Calculated properties

Compound; Symmetry; Theory; Result
Cs₄Na₄Po₃Te; I4mm; HSE06; "highest Γ-point phonon frequency of the simulation cell 168.8 cm^-1; formation energy referenced to the P4/nmm phases of CsNaPo and CsNaTe 1.048 meV/atom"
ScMgAu2; P4/mmm; PBEsol; resistivity ρ at 300 K 13.2 μΩ cm
YScInN₃; Imm2; PET-OMat-S (machine-learned potential); ΔHf -1.13 eV atom⁻¹
La2NiAg; R3m; PBEsol; cell volume per atom 26.5 Å3/atom